First-principles data

| compound | symmetry | system | functional | result |
|---|---|---|---|---|
| orthorhombic SnHfSi2O8 | #65 | on the lattice of SnGeSi2O8 | MACE-MPA-0 (machine-learned potential) | lowest Γ-point phonon frequency excluding acoustic modes (imaginary reported as negative) 89.11 1/cm |
| Y3TiO6 | P-62m | +1.5% biaxial strain in the (0001) plane | PBEsol | calculated energy band gap 0.00 eV |